1. TiRh (P4/mmm): PBE E_f -0.7 eV atom⁻¹; vs observed: TiRh (phase not stated): formation enthalpy = -143 kJ/mol (calorimetry at 1400 K, high-temperature mixing calorimetry)